First-principles data

Q: What does r2SCAN give for Mg2PbS2Se2Sn (space group #8) (+2% axial strain along [001] at fixed cross-section) (remark: without LO-TO splitting)?
A: The highest-frequency Γ mode without LO–TO splitting is 281 cm^-1.